First-principles data

According to r²SCAN, Ta11Li7N16 (P2/m, monoclinic) has a bulk modulus of 224 GPa. According to r²SCAN, a (10-11)-oriented surface of N6H24Tl3Mg8OsF27 (R-3, rhombohedral) (remark: may be polar) has a surface energy of 0.73 J/m².